First-principles data

| formula | system | method | remark | nuclear quadrupole coupling constant C_Q of ²H [MHz] | quadrupole asymmetry parameter η |
|---|---|---|---|---|---|
| low-density non-crystalline InGaZnO4 (mass density 4.75 g/cm³) | H atom (of a hydroxyl; nearest O at 1.034 and 1.46 Å; its O has Ga at 1.81 Å (which has 4 O), Zn at 1.96 Å (4 O)) at interstitial H (charge +1; as a hydroxyl; nearest metals Ga at 2.2 Å, Zn at 2.3 Å, Zn at 2.4 Å, In at 3.1 Å and Ga at 3.1 Å) | LAK on r2SCAN geometries | such values missed their lab check, which had only other elements; a learned potential made the glass; includes a lasting rearrangement of the glass | 0.122 | 0.24 |